Formula; Symmetry; Theory; Remark; Energy of mixing ΔE_mix (reference states: GaAl2P3 and InAl2P3, both in space group P3m1) [meV atom⁻¹]
InGaAl4P6; P3m1; DFT-PBE; doubtful: it includes the strain energy of another functional's geometry; 3.848